First-principles data

LiSn3 (I4/mmm) by r²SCAN+rVV10 => magnetic moment 0.00 μB per atom
ThCr2Si2-type SrCo2Si2 (I4/mmm) by PBEsol => magnetic moment 0.00 μB per atom
SrCo₂Ge₂ (I4/mmm) by r²SCAN+rVV10 => magnetic moment 0.00 μB per atom
ScAu₂Ga (Fm3̄m) by r2SCAN => magnetic moment 0.00 μB per atom
ordered Hf₀.₅Zr₀.₅Os (Fm3̄m) by r2SCAN => magnetic moment 0.00 μB per atom
ScAu2In (Fm-3m) by r2SCAN => magnetic moment 0.00 μB per atom